r2SCAN+rVV10 run on monoclinic (P21/c) ZrO2 with Co on 3.12% of the cation sites and compensating vacancies on 1.56% of the O sites, stress-free, one quasi-random Zr31CoO63 cell (remark: not checked against measurements) finished: average ion-clamped dielectric constant ε_∞ = 4.87
r2SCAN-D4/SMD//B3LYP-D4 run on Hf-O bond-breaking reaction in wet etching of Hf silicate by aqueous H3PO4 (cluster model HfF3-OSi(OH)3), 3 further explicit waters, etchant at 1 mol/L, a path on which the metal first binds the new group (remark: this method missed its lab check; rough, as its top isn't a saddle; the metal has fewer neighbors than in many solids, so may react far more easily than its film; the metal may hold too few waters; ωB97M-V's barriers on metals are below measured ones; forms with a further bridge, which can be much lower, were left out) finished: free energy of activation ΔG_act (25 °C, max. rise from reactants or any prior minimum) = 59.3 kJ/mol, log10 k (Eyring, per bond, k in s⁻¹, 25 °C, 1 M etchant) = 2.4
PBEsol + non-self-consistent spin-orbit coupling on rescaled r2SCAN geometries run on tantalum (Im-3m), free-standing (110) slab, 0.7 nm thick,, 3 atomic layers, with 6.5 O atoms/nm² adsorbed in an ordered layer on the top face, 300 K, current along [1-1-1] (remark: not checked against measurements) finished: ballistic conductance per unit width for a Fermi level shift of -0.2 eV = 7.55 G₀/nm, ballistic conductance per unit width for a Fermi level shift of -0.1 eV = 8.02 G₀/nm, ballistic conductance per unit width for a Fermi level shift of +0.1 eV = 8.01 G₀/nm, ballistic conductance per unit width for a Fermi level shift of +0.2 eV = 8.34 G₀/nm
HSE06 on r2SCAN geometries run on a-InGaZnO (In:Ga:Zn = 3:2:1), O atom (neighbours Ga at 1.86 Å (which has 3 O), Zn at 1.98 Å (4 O), In at 2.21 Å (6 O), In at 2.23 Å (6 O); 3.27 Å from the defect) at an O vacancy (charge +1; the missing O was bonded to 3 In and 1 Ga; nearest metals Ga at 1.8 Å, In at 2.3 Å, In at 2.6 Å, In at 2.7 Å and In at 3.7 Å) (remark: not checked against measurements; a learned potential made the glass; this form is never the stable one in HSE06) finished: oxygen-17 isotropic hyperfine coupling (HFC) = -32.7 MHz, smallest-magnitude ¹⁷O A-tensor principal component = -25.6 MHz, intermediate-magnitude ¹⁷O A-tensor principal component = -25.9 MHz, ¹⁷O hyperfine tensor eigenvalue of greatest magnitude = -46.5 MHz
r2SCAN-D4/SMD//B3LYP-D4 run on the aqueous cleavage of the Si-O bond of SiF3-OSiH3 (a cluster model of SiO2) by H2F3⁻, 3 further explicit waters, etchant at 1 mol/L, an alternative to the lowest path found, associative path (remark: this method missed its lab check) finished: free energy of activation ΔG_act (25 °C, max. rise from reactants or any prior minimum) = 26.8 kJ/mol
hybrid DFT (HSE06) run on defect of charge +2 consisting of holes self-trapped as a peroxide in a loosely packed amorphous InGaZnO4 network of density 5.24 g/cm³, on atoms within a few Å of an O site at the top of the valence band, originally bonded to Zn at 1.83 Å, Zn at 1.90 Å, In at 2.11 Å (remark: a learned potential made the glass; not checked against measurements, and a related check on crystals missed; one site in one model) finished: (2+/0) CTL below the CBM = 2.12 eV, (2+/0) CTL above the VBM = 0.43 eV
scalar-relativistic ωB97M-V run on two-atom system of uncharged Ar and Sc in free space, lowest electronic state found, classical scattering by the repulsive part of the potential, by centre-of-mass energy (remark: not checked against measurements) finished: diffusion cross section at 100 eV = 3.61 Å², diffusion cross section at 300 eV = 2.01 Å², diffusion cross section at 1000 eV = 0.940 Å², diffusion cross section at 3000 eV = 0.413 Å²
transition-state theory on RPBE//r2SCAN+rVV10 run on (100)-oriented NiO with a clean surface, etch step *Ni + *OH + HBr(g) → *Ni-Br + H2O(g) (HBr turning OH into H2O; once the site has reacted with 1 HBr), 1.38 nm² cell (remark: not checked against measurements; a barrierless path may exist; no Hubbard U) finished: log10 r (r in s⁻¹ per free site) from the gas phase at 1 Torr, 25 °C = -4.1, log10 r (r in s⁻¹ per free site) from the gas phase at 1 Torr, 250 °C = -1.1, log10 r (r in s⁻¹ per free site) from the gas phase at 1 Torr, 600 °C = 0.6
r2SCAN+rVV10 run on antiparallel bilayer of boron phosphide on MoS2 in AbA Ba stacking, sites lettered from the bottom, anions in capitals, strained to a common lattice (remark: not checked against measurements) finished: van der Waals gap (distance between facing atomic planes) = 3.535 Å, potential step (top vacuum minus bottom vacuum) = 122.8 mV, interlayer shear frequency ω_S in the rigid-layer model = 11.2 cm^-1, layer-breathing phonon frequency with the layers treated as rigid = 52.9 cm^-1, interlayer charge transfer (electrons moved from the lower to the upper layer) = -5.43 ×10¹² cm⁻²
PBEsol on r2SCAN+rVV10 geometries run on substrate-free TiO2 film (tetragonal rutile, P42/mnm) with (101) orientation and 6 layers of cations, 2×1 cell, with 2 NH3 taken up on each face per 50 Å² cell (remark: not checked against measurements) finished: γ_surf (mean of both faces, relative to the crystal and free NH3 at 0 K) = 0.31 J m-2, ΔE_ads per NH3 vs. the bare slab (exothermic if negative) = -1.282 eV
B2GP-PLYP-D3(BJ)//ωB97X-D3(BJ) run on the gas-phase ion-pair formation e⁻ + AsCl2(SH) → AsCl(SH)⁺ + Cl⁻ + e⁻ (remark: not checked against measurements) finished: thermodynamic threshold energy at 0 K = 7.50 eV
r2SCAN ΔSCF run on β-silicon nitride, V_Si-H_i, charge -3, atom: Si with 4 N at 1.62 to 1.79 Å, 2.9 Å from the defect (remark: such values missed their lab check; the frozen core may make Si's shifts 10 to 20% too large) finished: Si 2p core-level binding energy shift from the defect-free crystal = -2.37 eV, initial-state Si 2p binding-energy shift with respect to the pristine crystal = -2.35 eV, final-state term of the Si 2p CLS (referenced to the defect-free bulk) = -0.02 eV
r2SCAN+rVV10 run on Gd/Ta co-doped tetragonal HfO2 (P42/nmc) with 12.5% Gd and 12.5% Ta on the cation sites, stress-free, one quasi-random Hf24Gd4Ta4O64 cell (remark: not checked against measurements; the tetragonal cell is distorted, and is tetragonal only on average) finished: average ion-clamped dielectric constant ε_∞ = 4.79
ωB97M-V//ωB97X-D3(BJ) run on the gas-phase ion-pair formation e⁻ + TiF4(PH3) → TiF3(PH3)⁺ + F⁻ + e⁻ (remark: not checked against measurements) finished: thermodynamic threshold energy at 0 K = 9.47 eV
PBEsol on r2SCAN+rVV10 geometries run on Ruddlesden-Popper Sr3Ti2O7 with 1 Ti replaced by Hf per 2 formula units, stress-free, space group C2, the ideal Ruddlesden-Popper cell's axes a ≤ b (remark: not checked against measurements) finished: average BEC of Sr along a = 2.42 e, mean Born effective charge Z*_bb of Sr = 2.42 e, average Born effective charge of Sr along the c axis = 2.71 e, average BEC of Hf along a = 6.34 e, mean Born effective charge Z*_bb of Hf = 6.34 e, average Born effective charge of Hf along the c axis = 5.48 e
PBEsol (partly with r2SCAN force constants) + T-matrix and Boltzmann transport run on cubic boron arsenide, Fe_B, neutral, 1 unpaired electron, 1e20 defects/cm³ (remark: the same calculation in r2SCAN missed its lab check; leaves out scattering by the defect's spin or reorientation; rough, as its spin state depends on the k-points) finished: average phonon-defect scattering rate at 1.5 THz due to force-constant changes only = 110 ns⁻¹, average phonon-defect scattering rate at 2 THz due to force-constant changes only = 550 ns⁻¹, average phonon-defect scattering rate at 3 THz due to force-constant changes only = 67 ns⁻¹, average phonon-defect scattering rate at 4 THz due to force-constant changes only = 98 ns⁻¹, average phonon-defect scattering rate at 6 THz due to force-constant changes only = 67 ns⁻¹, average phonon-defect scattering rate at 8 THz due to force-constant changes only = 50 ns⁻¹
HISS run on monoclinic hafnium oxide (P21/c), W_Hf, net spin 2 μB at charge -2 and 1 μB at charge -3, in a metastable form at charge -2 (remark: one charge is never the lowest (negative U); the same atoms are lower as another defect; one vibration describes it poorly; from an extrapolated curve; such values missed their lab check) finished: S (q = -3, from the q = -2 geometry) = 95
hybrid DFT (HSE06) run on zinc-blende aluminum arsenide (F-43m), Ta_i (remark: a lower state may be missing; spin-orbit coupling matters here, and is left out; less sure for a partly filled d or f shell; this method missed its lab check) finished: (2+/+) CTL above the VBM = 1.12 eV, (2+/+) CTL below the CBM = 0.97 eV, (+/0) CTL above the VBM = 1.61 eV, (+/0) CTL below the CBM = 0.48 eV
B2GP-PLYP-D3(BJ)//ωB97X-D3(BJ) run on removal of one chlorine atom from an isolated MoFCl3 molecule to leave MoFCl2 (remark: not checked against measurements) finished: D_0 = 3.43 eV
PBE0-D3(BJ) run on gas-phase reaction Hf(tBu)Cl3 → HfHCl3 + Me2C=CH2 (remark: not checked against measurements) finished: ΔH_rxn at 298 K = 124.0 kJ/mol, reaction entropy change at 298 K, 1 bar = 169 J/(mol K)
DFT (r2SCAN) run on amorphous GaZnO_x (Ga/Zn = 1/1), O atom (bonded to 2 Ga and 1 Zn; 3.18 Å from the defect) at an O vacancy (charge 0; the missing O was bonded to 2 Ga and 1 Zn; nearest metals Zn at 1.6 Å, Ga at 1.6 Å, Ga at 2.7 Å, Zn at 3.7 Å and Ga at 3.7 Å) (remark: such values missed their lab check; a learned potential made the glass) finished: ¹⁷O QCC (C_Q) = 5.65 MHz, electric field gradient asymmetry parameter = 0.24
PBEsol ΔSCF on r2SCAN+rVV10 geometries run on clean Cu(111) surface, C atom (bonded to H and 2 O) of intact adsorbed HCOOH, coverage 1.14 per nm² (remark: not checked against measurements) finished: C 1s XPS chemical shift with respect to C bound to H and 2 O in gas-phase HCOOH, aligned to the vacuum level by adding the adsorbate-free surface's work function = -3.14 eV
RPBE//r2SCAN+rVV10 run on pristine α-Al2O3(0001), etch step *Al + *OH + HF(g) → *Al-F + H2O(g) (HF turning OH into H2O; once the site has reacted with 1 HF), 1.37 nm² cell (remark: not checked against measurements) finished: pre-reaction adsorption energy, negative for a bound state = -0.38 eV, energy of the separated products relative to the separated reactants, at the most favourable site found = -0.34 eV
DFT (r2SCAN) run on P substituting for Ru at the metastable form of the coincidence interface of RuAl(110) with O-terminated α-quartz SiO2(0001), substituting on the most open Ru site, one solute atom per 1.26 nm², matched at 10:6 surface cells, rotated by 0°, SiO2 strained by 1.1% and -1% (remark: not checked against measurements; an idealized interface, with no sites tried inside the SiO2; the partner has distorted; the clean interface may be only metastable; the host has moments that may be an artifact; the interface was relaxed in a higher electronic state) finished: solute binding energy relative to a substitutional site in bulk RuAl, negative if bound = -3.84 eV